DFT-r2SCAN predicts that a (010) slab of CuInGa₃ in P2₁/m, no. 11 (7.8 Å thick film) has a work function of 4.33 eV.

DFT (LDA) predicts that a (110) slab of Ti₃Ta₂Ru₄Co in P4mm, no. 99 (6.4 Å thick film) has a work function of 4.40 eV.

N12 predicts that the (11-20) surface of BaNi2Si in R-3m (12.0 Å film) has a work function of 2.32 eV.

DFT (LDA) predicts that the (11-20) surface of WMo2Ru3 in P-6m2 (6.9 Å film) has a work function of 4.47 eV.